First-principles data

| Crystal | Symmetry | Case | Method | Result |
|---|---|---|---|---|
| Lu3PbS4 | Pm-3m | - | DFT-PBE | E_form -1.3 eV per atom |
| WNbS₂Se₂ | Pm, #6 | +1.5% uniaxial strain along [010], other dimensions held | GFN1-xTB (tight binding) | density of states within about 0.4 eV of the Fermi energy 0.517 states/eV per atom |